{"compound": "baddeleyite-type HfO2", "system": "Au_Hf center, M_tot = 1 μ_B at q = 0, M_tot = 0 μ_B at q = -1", "method": "HSE06", "remark": "one charge is never the lowest (negative U); from an extrapolated curve; such values missed their lab check", "relaxation energy (charge 0, from the geometry of charge -1) [eV]": 1.23, "Huang Rhys factor (charge 0, from the geometry of charge -1)": 38}
{"compound": "gas-phase dissociation tBu-amd⁻ → (CH3)2CNC(CH3)NC(CH3)3 + CH3⁻", "system": "parent molecule: the neutral radical of the N,N'-di-tert-butylacetamidinato ligand", "method": "ωB97M-V//ωB97X-D3(BJ)", "remark": "not checked against measurements", "dissociation energy at 0 K [eV]": 2.63}
{"compound": "Ge–Ge bond scission in the Ge model cluster GeHF2–GeH3 by F⁻(aq)", "system": "3 extra explicit H2O, [etchant] = 1 M, associative pathway", "method": "PBE0-D3(BJ)/SMD//B3LYP-D4", "remark": "this method missed its lab check", "Gibbs energy of the fourth transition state relative to the separated reactants (H transfer, 25 °C) [kJ/mol]": 114.5, "Gibbs energy of the product complex relative to the separated reactants (25 °C) [kJ/mol]": 7.6}
{"compound": "excess hydrogen atom in a-MoN", "system": "in one cell, at the highest saddle of the easiest endless path, with nearby atoms N 1.63, Mo 1.76, Mo 1.95, Mo 2.18 Å away", "method": "r2SCAN", "remark": "a learned potential made the glass", "imaginary vibrational frequency of H in the fixed host (lowest of three modes) [cm⁻¹]": 437, "vibrational frequency of H in the fixed host (middle of three modes) [cm⁻¹]": 961, "vibrational frequency of H in the fixed host (highest of three modes) [cm⁻¹]": 1443}
{"compound": "reactant-side complex (gas-phase ligand exchange, AlF3 + Si2H6 → AlHF2 + SiH3SiH2F)", "system": "in the singlet electronic state", "method": "ωB97X-D3(BJ)", "Si-F distance (bond that the reaction forms) [Å]": 3.09, "Si-F Mayer bond order (bond that the reaction forms)": 0.00}
{"compound": "clean Rh(111)", "system": "O atom (bonded to O, and to 2 Rh of the surface) of intact adsorbed O2, coverage 1.01 × 10¹⁴ cm⁻²", "method": "RPBE ΔSCF on r2SCAN+rVV10 geometries", "remark": "not checked against measurements", "core-level O 1s binding-energy shift (relative to O bonded to 2 H in gaseous H2O, after adding the adsorbate-free surface's work function) [eV]": -3.60}
{"compound": "InGaZnO4 in a low-density amorphous state at 5.24 g/cm³", "system": "O atom (bonded to 1 In, 1 Ga and 2 Zn; to 1 In, 1 Ga and 1 Zn without the defect; 2.87 Å from the defect) at interstitial H (charge -1; as H on metal; nearest metals In at 1.9 Å, In at 2.1 Å, Ga at 3.1 Å, Zn at 3.3 Å and Zn at 3.5 Å)", "method": "r2SCAN", "remark": "such values missed their lab check; a learned potential made the glass; usually not the lowest form at this charge; the sign means little, as η is near 1", "quadrupole coupling C_Q of ¹⁷O [MHz]": 2.54, "field-gradient asymmetry η": 0.97}
{"compound": "Cl-covered Si(001)-2×1", "system": "reaction GeCl2(g) + Cl* → GeCl3* (insertion in a surface bond) at a surface Si atom, 2.36 nm² cell", "method": "r2SCAN+rVV10", "zero-point correction to the activation barrier (from the adsorbed state) [eV]": 0.00, "zero-point correction to the transition-state energy (relative to the separated reactants) [eV]": 0.01, "zero-point correction to the adsorption energy before reaction [eV]": 0.01, "zero-point correction to the reaction energy (from the separated reactants to the product) [eV]": 0.04}
{"compound": "surface reaction HCHO_ads → CH2_ads + O_ads on single-crystal Mo(111)", "method": "harmonic transition-state theory on r2SCAN+rVV10//rev-vdW-DF2", "remark": "the same calculation in rev-vdW-DF2 missed its lab check on barriers", "log10 of the forward rate constant in s⁻¹ (200 °C)": 6.5, "log10 of the forward rate constant in s⁻¹ (300 °C)": 7.7, "log10 of the forward rate constant in s⁻¹ (400 °C)": 8.5, "log10 of the backward rate constant in s⁻¹ (300 °C, per site at unit coverages)": -2.2, "log10 of the reaction probability per collision from the gas (300 °C)": 0.0}
{"compound": "amorphous 1:1:4 indium-gallium-zinc oxide", "system": "O atom (bonded to 1 In and 3 Zn; 3.66 Å from the defect) at an O vacancy holding one H (charge +1; as H on metal; the missing O was bonded to 1 Ga and 2 Zn; nearest metals Zn at 1.9 Å, Ga at 1.9 Å, Zn at 2.3 Å, Zn at 3.5 Å and In at 3.6 Å)", "method": "r2SCAN", "remark": "not checked against measurements; a learned potential made the glass; without the cell's charged background, about 0.2 eV higher per unit of positive charge; with the core hole its sign may differ", "initial-state O 1s binding-energy shift (relative to its element's mean in the defect-free film) [eV]": -0.19, "initial-state O 1s binding-energy shift (relative to the same atom without the defect) [eV]": 0.10}
{"compound": "gaseous Rh(MeCp)(C2H4)2⁻", "system": "doublet, anion of: bis(ethylene)(methylcyclopentadienyl)rhodium", "method": "ωB97X-D3(BJ)", "remark": "the ion is at best metastable", "shortest Rh-C distance (center to ligand) [Å]": 2.078, "longest Rh-C distance (center to ligand) [Å]": 2.650, "C2H4-Rh-C2H4 angle [degrees]": 100, "smallest C2H4-Rh-MeCp angle [degrees]": 129, "largest C2H4-Rh-MeCp angle [degrees]": 131}
{"compound": "C-type Dy2O3", "system": "Si_O center", "method": "G0W0@r2SCAN + r2SCAN relaxation energies", "remark": "an unsure finite-size correction; a charge may not be stable; the host's gap may be too narrow; not converged with the cell's size; not checked against measurements; 4f levels left out", "transition level above valence band (+6/+5) [eV]": 2.26}
{"compound": "CH2-bridged OSG (SiCOH) with CH2 at 25% of the bridging sites (modeled as Si32C16O48H32)", "system": "reaction Si-O + HBr → Si-Br + H-O of one molecule with one Si-O bond, saddle-point configuration for one bond chosen for a low-lying TS, originally 1.63 Å long, with target Si attached to 3 O and 1 C and departing O to 2 Si at 130° relative to the bond", "method": "r2SCAN+rVV10", "remark": "the glass is a bond-switching model; the attacked bond doesn't fully break", "distance from the attacked Si to the leaving O [Å]": 1.86, "distance from the attacked Si to the molecule's Br [Å]": 2.69, "distance from the molecule's Br to the transferred H [Å]": 2.03, "distance from the leaving O to the transferred H [Å]": 1.00}
{"compound": "ZnO", "system": "Pd_Zn center, M_tot = 2 μ_B at q = 0, M_tot = 1 μ_B at q = -1", "method": "HISS", "remark": "such values missed their lab check", "vertical photoionization energy (electron release from charge -1) [eV]": 1.70, "vertical emission energy if radiative (hole capture at charge -1) [eV]": 1.76}
{"compound": "monoclinic ZrO2", "space_group": "P21/c", "system": "Mn on Zr's site", "method": "HSE06", "remark": "less sure for a partly filled d or f shell; the host's gap may be too narrow; this method missed its lab check", "transition level above valence band (+1/0) [eV]": 0.69, "transition level below conduction band (+1/0) [eV]": 4.57, "transition level above valence band (0/-1) [eV]": 1.88, "transition level below conduction band (0/-1) [eV]": 3.38, "transition level above valence band (-1/-2) [eV]": 2.74, "transition level below conduction band (-1/-2) [eV]": 2.53}
{"compound": "gaseous W(OH)3⁻", "system": "triplet, anion of: trihydroxotungsten", "method": "ωB97M-V//ωB97X-D3(BJ)", "remark": "the singlet is spin-contaminated, so the true gap is probably about twice this", "electronic energy of the singlet relative to the triplet [eV]": 0.41}
{"compound": "the gas-phase dissociation SiMe2Br2⁺ → SiMeBr2 + CH3⁺", "method": "ωB97M-V//ωB97X-D3(BJ)", "remark": "not checked against measurements", "dissociation energy at 0 K [eV]": 3.99}
{"compound": "non-crystalline MgAl2O4", "system": "reaction Mg-O + H2O → Mg-OH + H-O of one molecule with one Mg-O bond, at one 2.27 Å bond picked for a low transition state, with the attacked Mg bonded to 5 O, and the leaving O to 2 Al and 2 Mg at angles of 86°, 89° and 127° to the bond, in the product", "method": "r2SCAN+rVV10", "remark": "a learned potential made the glass; other bonds change too", "distance from the attacked Mg to the leaving O [Å]": 2.98, "distance from the attacked Mg to the molecule's O [Å]": 2.23, "distance from the molecule's O to the transferred H [Å]": 1.70, "distance from the leaving O to the transferred H [Å]": 1.01}
{"compound": "monoclinic Ga2O3", "system": "Cr_Ga center, charge 0, spin 3/2, on the Ga site with 6 O at a mean 2.00 Å, about Cs symmetry, nucleus: Ga with 6 O at 1.94 to 2.08 Å, 3.08 Å from the atom with the most spin, mean of 2 alike", "method": "r2SCAN on HSE06 geometries", "remark": "the isotropic part lacks core polarization; in a test radical the isotropic part was over 25% off the all-electron value", "isotropic ⁶⁹Ga hyperfine coupling a [MHz]": 20.4, "axial ⁶⁹Ga hyperfine coupling b (A∥ = a + 2b) [MHz]": 0.85}
{"compound": "H_i in a-In-Ga-Zn-O (In:Ga:Zn = 5:1:6)", "system": "charge state -1, H bonded to two Zn atoms (1.64 and 1.71 Å), closest O 2.65 Å away from H", "method": "r2SCAN", "remark": "a learned potential made the glass; this method's wavenumbers just missed their lab check", "highest harmonic wavenumber of H [cm-1]": 1634, "Bader charge of H [e]": -0.43}
{"compound": "pristine (010) facet of Pnma NiSi (smallest lattice constant b)", "system": "surface Si atom (bonded to 4 Ni and Si, and to Si of the adsorbate; 0.2 Å above the adsorbate-free surface's top heavy atom) beside intact adsorbed SiH2I2, coverage 0.89 × 10¹⁴ cm⁻²", "method": "RPBE ΔSCF on r2SCAN+rVV10 geometries", "remark": "its lab check passed, but had no case like this; the thin slab distorts; the surface is metastable, as it has a lower form; partly dissociated, with a bond stretched by over 18%; at best metastable, as a reacted form is lower", "core-level Si 2p3/2 binding energy (from the Fermi level, calibrated to one measured line) [eV]": 99.36, "core-level Si 2p3/2 binding-energy shift (relative to the substrate's own line) [eV]": -0.32}
{"compound": "P21/c HfO2 co-doped with 3.12% Sc on the cation sublattice and 1.56% H on the anion sublattice", "system": "zero stress, one Hf31ScO63H special quasirandom structure (SQS)", "method": "r2SCAN", "mean static permittivity (at fixed strain)": 17.4, "lowest principal static permittivity (at fixed strain)": 14.5, "middle principal static permittivity (at fixed strain)": 18.1, "highest principal static permittivity (at fixed strain)": 19.7}
{"compound": "AlCl2F* → AlClF* + Cl* on the Al-terminated Al3Ti(110) surface", "method": "r2SCAN+rVV10//rev-vdW-DF2", "remark": "this method puts whole depositions too far uphill", "reaction energy (each species adsorbed separately) [eV]": 0.32}
{"compound": "gas-phase reaction HfI4 + SiH(NH2)3 → HfHI3 + SiI(NH2)3", "system": "second reactant: a molecular model of a hydride on nitride; surface modeled: silicon nitride", "method": "ωB97M-V//ωB97X-D3(BJ)", "remark": "not checked against measurements; the saddle lies below the separated products; another of the model's groups binds in the highest saddle, which may lie too low", "activation enthalpy at 298 K (from separated reactants, singlet path) [kJ/mol]": -5.2}